rhombohedral OsSc$_6$NaBr$_{12}$ in No. 148 was studied in r²SCAN, where its modulus of rigidity (G) equals 16 GPa and its Young modulus equals 38 GPa.
Ga replacing Ge (Ga$_{Ge}$) in monoclinic Be$_5$Ag$_8$Li$_2$Ge$_4$SiS$_{20}$ in No. 5 was studied in the study of a defect (r2SCAN, against HSE06's band edges), where its defect formation energy at mid-gap under the most favorable growth conditions equals 0.05 eV.